Computed values

We ran DFT-r2SCAN on Ta2Zn2O7 [C2/m] and found that its dE_g/dP is -4.6 meV/GPa, its theoretical volumetric deformation potential of the energy gap is 0.52 eV, its theoretical direct-gap volume deformation potential aV is 0.18 eV and its inverse volume compressibility is 114 GPa.
We ran r²SCAN+U on NiMgO2 [P4/mmm] and found that its dE_g/dP is 7.0 meV/GPa, its theoretical volumetric deformation potential of the energy gap is -1.32 eV, its theoretical direct-gap volume deformation potential aV is -1.40 eV, its volume scaling exponent of the magnetic moment is 0.11 and its inverse volume compressibility is 189 GPa.
We ran DFT-r2SCAN on AgPO4 [C2/c] and found that its dE_g/dP is 72.0 meV/GPa, its theoretical volumetric deformation potential of the energy gap is -2.05 eV, its theoretical direct-gap volume deformation potential aV is -2.07 eV and its inverse volume compressibility is 28.5 GPa.
When Mn2Sr3O8 [R-3m] is calculated with r²SCAN+U, the dE_g/dP is 3.9 meV/GPa, the theoretical volumetric deformation potential of the energy gap is -0.35 eV, the theoretical direct-gap volume deformation potential aV is -0.34 eV, the volume scaling exponent of the magnetic moment is 0.14 and the inverse volume compressibility is 89.7 GPa.
When C8H24FeN2Se10Sn4 [I-4] is calculated with r²SCAN+rVV10, the dE_g/dP is 12.3 meV/GPa, the theoretical volumetric deformation potential of the energy gap is -0.18 eV, the theoretical direct-gap volume deformation potential aV is -0.52 eV, the volume scaling exponent of the magnetic moment is 0.02 and the inverse volume compressibility is 14.7 GPa.
When RbK2Gd(PO4)2 [P-3m1] is calculated with DFT-r2SCAN, the dE_g/dP is 27.6 meV/GPa, the theoretical volumetric deformation potential of the energy gap is -1.28 eV, the theoretical direct-gap volume deformation potential aV is -1.69 eV, the volume scaling exponent of the magnetic moment is 0.01 and the inverse volume compressibility is 46.2 GPa.
We ran r²SCAN+rVV10 on InZn2F8 [P-1] and found that its dE_g/dP is -26.0 meV/GPa, its theoretical volumetric deformation potential of the energy gap is 0.93 eV, its theoretical direct-gap volume deformation potential aV is 0.74 eV, its volume scaling exponent of the magnetic moment is 0.06 and its inverse volume compressibility is 35.9 GPa.
We ran DFT-r2SCAN on HfAgGe2O7 [C2] and found that its dE_g/dP is 8.1 meV/GPa, its theoretical volumetric deformation potential of the energy gap is -1.14 eV, its theoretical direct-gap volume deformation potential aV is -1.61 eV, its volume scaling exponent of the magnetic moment is -0.06 and its inverse volume compressibility is 142 GPa.
When YLaS2F2 [P4mm] is calculated with DFT-r2SCAN, the dE_g/dP is -22.7 meV/GPa, the theoretical volumetric deformation potential of the energy gap is 2.39 eV, the theoretical direct-gap volume deformation potential aV is 2.39 eV and the inverse volume compressibility is 105 GPa.
When Y2CaTe4 [P2/m] is calculated with r²SCAN+rVV10, the dE_g/dP is -79.8 meV/GPa, the theoretical volumetric deformation potential of the energy gap is 2.90 eV, the theoretical direct-gap volume deformation potential aV is 2.90 eV and the inverse volume compressibility is 36.4 GPa.
When W2CrO6 [P3] is calculated with r²SCAN+U, the dE_g/dP is -3.4 meV/GPa, the theoretical volumetric deformation potential of the energy gap is 0.83 eV, the theoretical direct-gap volume deformation potential aV is 0.76 eV, the volume scaling exponent of the magnetic moment is 0.17 and the inverse volume compressibility is 241 GPa.
When Ge3O4 [P4_2/mbc] is calculated with DFT-r2SCAN, the dE_g/dP is 27.0 meV/GPa, the theoretical volumetric deformation potential of the energy gap is -2.32 eV, the theoretical direct-gap volume deformation potential aV is -2.85 eV and the inverse volume compressibility is 86.0 GPa.
When HfMgO3 [Cmcm] is calculated with DFT-r2SCAN, the dE_g/dP is 21.3 meV/GPa, the theoretical volumetric deformation potential of the energy gap is -3.86 eV, the theoretical direct-gap volume deformation potential aV is -3.86 eV and the inverse volume compressibility is 181 GPa.
When MnTe (P63/mmc) is measured, the bulk modulus is 54 GPa. When rock-salt MnTe [Fm-3m] is calculated with r²SCAN+rVV10, the dE_g/dP is -18.9 meV/GPa, the theoretical volumetric deformation potential of the energy gap is 1.10 eV, the volume scaling exponent of the magnetic moment is 0.23 and the inverse volume compressibility is 58.1 GPa.
When AuS [C2/m] is calculated with r²SCAN+rVV10, the dE_g/dP is -134 meV/GPa, the theoretical volumetric deformation potential of the energy gap is 3.72 eV, the theoretical direct-gap volume deformation potential aV is 4.25 eV and the inverse volume compressibility is 27.7 GPa.
When ZnCuLaP2 [P3m1] is calculated with DFT-r2SCAN, the dE_g/dP is -27.4 meV/GPa, the theoretical volumetric deformation potential of the energy gap is 2.48 eV and the inverse volume compressibility is 90.2 GPa.
When TlH3S2 [P-1] is calculated with r²SCAN+rVV10, the dE_g/dP is -172 meV/GPa, the theoretical volumetric deformation potential of the energy gap is 1.69 eV, the theoretical direct-gap volume deformation potential aV is 1.79 eV and the inverse volume compressibility is 9.9 GPa.
When TiGa2O5 [P2_1] is calculated with DFT-r2SCAN, the dE_g/dP is 13.1 meV/GPa, the theoretical volumetric deformation potential of the energy gap is -2.57 eV, the theoretical direct-gap volume deformation potential aV is -2.57 eV and the inverse volume compressibility is 197 GPa.
When C6H16ClN [P31c] is calculated with r²SCAN+rVV10, the dE_g/dP is 329 meV/GPa, the theoretical volumetric deformation potential of the energy gap is -4.23 eV, the theoretical direct-gap volume deformation potential aV is -4.81 eV and the inverse volume compressibility is 12.9 GPa.
We ran DFT-r2SCAN on In2AlCrS6 [C2/c] and found that its dE_g/dP is 36.9 meV/GPa, its theoretical volumetric deformation potential of the energy gap is -2.70 eV, its theoretical direct-gap volume deformation potential aV is -2.15 eV, its volume scaling exponent of the magnetic moment is 0.34 and its inverse volume compressibility is 73.0 GPa.
We ran r²SCAN+U on Ag2CoAlF7 [P-1] and found that its dE_g/dP is 16.3 meV/GPa, its theoretical volumetric deformation potential of the energy gap is -1.28 eV, its theoretical direct-gap volume deformation potential aV is -1.30 eV, its volume scaling exponent of the magnetic moment is -0.01 and its inverse volume compressibility is 78.3 GPa.
When C10H18CaCl2N2O4 [P2_1/c] is calculated with r²SCAN+rVV10, the dE_g/dP is 45.2 meV/GPa, the theoretical volumetric deformation potential of the energy gap is -0.97 eV, the theoretical direct-gap volume deformation potential aV is -0.82 eV and the inverse volume compressibility is 21.5 GPa.
When K2NaAg3(CN)6 [P-31m] is calculated with DFT-r2SCAN, the dE_g/dP is -228 meV/GPa, the theoretical volumetric deformation potential of the energy gap is 3.26 eV, the theoretical direct-gap volume deformation potential aV is 3.26 eV and the inverse volume compressibility is 14.3 GPa.
We ran DFT-r2SCAN on SrC2-II [C2/c] and found that its dE_g/dP is -84.8 meV/GPa, its theoretical volumetric deformation potential of the energy gap is 3.97 eV, its theoretical direct-gap volume deformation potential aV is 4.20 eV and its inverse volume compressibility is 46.9 GPa.
We ran DFT-r2SCAN on AgBF4 [Pnma] and found that its dE_g/dP is 4.3 meV/GPa, its theoretical volumetric deformation potential of the energy gap is -0.18 eV, its theoretical direct-gap volume deformation potential aV is -0.18 eV and its inverse volume compressibility is 42.2 GPa.
We ran r²SCAN+rVV10 on C4H10O2SSn [Pnma] and found that its dE_g/dP is 102 meV/GPa, its theoretical volumetric deformation potential of the energy gap is -1.21 eV, its theoretical direct-gap volume deformation potential aV is -1.21 eV and its inverse volume compressibility is 11.9 GPa.
When HgAgLiI4 [I-4] is calculated with r²SCAN+rVV10, the dE_g/dP is 1.1 meV/GPa, the theoretical volumetric deformation potential of the energy gap is -0.02 eV, the theoretical direct-gap volume deformation potential aV is -0.02 eV and the inverse volume compressibility is 16.9 GPa.
We ran DFT-r2SCAN on Ca7GeN6 [Pbcn] and found that its dE_g/dP is 53.7 meV/GPa, its theoretical volumetric deformation potential of the energy gap is -4.49 eV, its theoretical direct-gap volume deformation potential aV is -4.51 eV and its inverse volume compressibility is 83.6 GPa.
When CoVSi [Pnma] is calculated with DFT-r2SCAN, the dE_g/dP is -12.8 meV/GPa, the theoretical volumetric deformation potential of the energy gap is 2.44 eV, the theoretical direct-gap volume deformation potential aV is 0.27 eV, the volume scaling exponent of the magnetic moment is 5.06 and the inverse volume compressibility is 191 GPa.
We ran DFT-r2SCAN on MgZn7O8 [Cm] and found that its dE_g/dP is 12.7 meV/GPa, its theoretical volumetric deformation potential of the energy gap is -1.86 eV and its inverse volume compressibility is 147 GPa.
We ran r²SCAN+rVV10 on Sr2BaTe3 [P-3m1] and found that its dE_g/dP is -65.8 meV/GPa, its theoretical volumetric deformation potential of the energy gap is 2.31 eV, its theoretical direct-gap volume deformation potential aV is 1.89 eV and its inverse volume compressibility is 35.1 GPa.
We ran DFT-r2SCAN on W2Ba3O9 [R-3c] and found that its dE_g/dP is 2.0 meV/GPa, its theoretical volumetric deformation potential of the energy gap is -0.15 eV, its theoretical direct-gap volume deformation potential aV is -0.03 eV and its inverse volume compressibility is 76.1 GPa.